DFT results

At the PBEsol level, MgZn6Se6Te in No. 160 (remark: doubtful: the gap is so narrow that the bands may be inverted) shows a hole effective mass (harmonic mean over directions) of 0.364 m₀.
At the LDA level, Li2ZrCl6 in R-3 shows a hole effective mass (harmonic mean over directions) of 1.715 m₀.
According to v2-sregTM, NaK2OCl in No. 127 (remark: doubtful) has a hole effective mass (harmonic mean over directions) of 1.437 m₀.
At the AM05 level, trirutile ZnTa2O6 shows a hole effective mass (harmonic mean over directions) of 1.900 m₀.